DFT results

crystal	system	method	remark	size of the quadrupole coupling C_Q of ⁶⁷Zn (mean over 4 sites where that is Zn) [MHz]	size of the quadrupole coupling C_Q of ⁶⁷Zn (lowest of 4 sites where that is Zn) [MHz]	size of the quadrupole coupling C_Q of ⁶⁷Zn (highest of 4 sites where that is Zn) [MHz]	scatter (1σ) of the size of the quadrupole coupling C_Q of ⁶⁷Zn (over 4 sites where that is Zn) [MHz]
amorphous InGaZnO4 of low density (4.75 g/cm³)	nearest metal to an H on metal at an O vacancy holding one H (charge +1)	r2SCAN	such values missed their lab check; a learned potential made the glass	24.1	19.3	30.8	5.3